crystal  case  method  remark  activation barrier from the adsorbed reactant [eV]
reaction AlCpCl* → AlCl* + (Cp)* on Al/Sc-terminated Al3Sc(111)  -  rev-vdW-DF2  this method missed its lab check  0.35
dissociation of adsorbed AlCl2 into adsorbed AlCl and Cl on the Al/Rh-terminated RhAl(110) surface  -  r2SCAN+rVV10//rev-vdW-DF2  the same calculation in rev-vdW-DF2 missed its lab check  0.08
splitting of surface-bound SiN into adsorbed nitrogen and silicon atoms on Si-terminated tetragonal MoSi2(112)  -  rev-vdW-DF2  this method missed its lab check; the surface itself rearranges; the saddle has no imaginary mode on a rigid slab  0.56
the reaction RuHCl3* → RuCl3* + H* on Ru(0001)  -  rev-vdW-DF2  this method missed its lab check  0.46
reaction CHNH* → CH* + NH* on Si-terminated IrSi(011) (axes b < a < c)  -  rev-vdW-DF2  this method missed its lab check  1.71
the reaction SiH2F* → SiHF* + H* on Mo(111)  -  r2SCAN+rVV10//rev-vdW-DF2  the same calculation in rev-vdW-DF2 missed its lab check  0.27
CH2N* dissociation to CH2* and N* on C54-phase TiSi2(131) with mixed Si/Ti termination (indexed with a < b < c)  -  optB88-vdW//rev-vdW-DF2  the same calculation in rev-vdW-DF2 missed its lab check  1.38
the reaction cyclo[CH2CH2CH2CHCHCH]* → chd* + H* on W(110)  chd: 1,3-cyclohexadiene  rev-vdW-DF2  this method missed its lab check  0.26